Calculations on ordered Sn0.6Si0.4 (Cm) (-3% biaxial strain parallel to (001)) with r2SCAN meta-GGA yield a total energy per atom referenced to zero strain of 19.80 meV atom⁻¹ and a mean biaxial stress (tension positive) of -3.810 GPa. Calculations on Ni3Au3Sn2 (R-3m) (+3% biaxial strain parallel to (10-10)) with MACE-MPA-0 (machine-learned potential) yield a total energy per atom referenced to zero strain of 8.254 meV atom⁻¹ and a mean biaxial stress (tension positive) of 2.721 GPa. With GFN1-xTB (tight binding), we obtain for W2SSe3 (P3m1) (-0.75% biaxial strain in the (0001) plane) a total energy per atom referenced to zero strain of 1.363 meV atom⁻¹ and a mean biaxial stress (tension positive) of -1.627 GPa. With DFT (PBEsol), we obtain for In2AlGaAsSb3 (Amm2) (+5.4% shear strain between [001] and [010]) a total energy per atom referenced to zero strain of 8.667 meV atom⁻¹ and a shear stress σs of 1.664 GPa.